First-principles data

Crystal & Case & Theory & Remark & Result \\
\hline
clean (110) facet of W & reaction C5H7N2* + H2O → IMe + OH* at a full inhibitor layer of 1,3-dimethylimidazol-2-ylidene (bound by IMe → C5H7N2* + ½ H2; 3.4 per nm²), in-plane cell area 1.48 nm² & r2SCAN+rVV10 & other bonds change too & H-C distance at the transition state (a bond that the reaction forms) 1.42 Å; O-H distance at the transition state (a bond that the reaction breaks) 1.17 Å; C-W distance at the transition state (a bond that the reaction breaks, shortest of 3) 2.18 Å; C-W distance at the transition state (a bond that the reaction breaks, longest of 3) 3.50 Å; lower bound on the transition state's imaginary frequency 1001 cm-1; zero-point correction to the transition-state energy (relative to the separated reactants) -0.02 eV \\
methylated a-SiO$_2$ slab modeling SiOCH, bearing 2.8 Si-CH$_3$ groups and 1.4 OH groups per nm² & reaction O-H* + Mn(EtCp)2 → O-Mn(EtCp)* + EtCpH (Mn(EtCp)2 = bis(ethylcyclopentadienyl)manganese), in-plane cell area 1.45 nm² & r2SCAN+rVV10 & one patch of a glass that a learned potential made; the slab may have a lower form & H-C distance at the transition state (a bond that the reaction forms) 1.39 Å; Mn-O distance at the transition state (a bond that the reaction forms) 2.04 Å; O-H distance at the transition state (a bond that the reaction breaks) 1.25 Å; Mn-C distance at the transition state (a bond that the reaction breaks, shortest of 5) 2.38 Å; Mn-C distance at the transition state (a bond that the reaction breaks, longest of 5) 3.10 Å; lower bound on the transition state's imaginary frequency 1098 cm-1 \\